Calculations on Y$_2$Pt$_2$In (P4/mbm) with DFT-PBEsol yield an average volume per atom of 21.4 Å^3/atom.
With DFT-r2SCAN, we obtain for ZrTa$_3$O$_6$ (R$\bar{3}$) a conduction-band effective mass of 2.61 m_0.
With MACE-MPA-0 (machine-learned potential), we obtain for TiRuPt2Si5 (P3m1) (+1.5% uniaxial strain along [0001]) a strain energy of 1.618 meV/atom and a stress along the uniaxial loading direction (positive for tension) of 2.139 GPa.
With PET-OMAD-S (machine-learned potential), we obtain for PtCu$_5$ (P4/mmm) an average volume per atom of 12.0 Å^3/atom.
With PBEsol+DMFT, we obtain for Mn2Au3 (I4/mmm) a long-time d-shell moment in the paramagnet (maximum over sites) of 3.831 μ_B and a largest instantaneous d-shell magnetic moment of 3.925 μ_B.
Calculations on Xe (P6$_3$/mmc) with HSE06+D3 yield an average volume per atom of 72.0 Å^3/atom.
With SCAN, we obtain for CaNiF$_6$ (R$\bar{3}$) (+1.2% biaxial strain in the (11-20) plane) a theoretical band gap of 2.59 eV.
Calculations on TaRuCo$_2$ (I4/mmm) with DFT (LDA) yield a D(E) averaged from about 0.2 eV below to about 0.2 eV above E$_F$ of 0.856 states/eV per atom and an average Fermi velocity of 2.930 10⁵ m/s.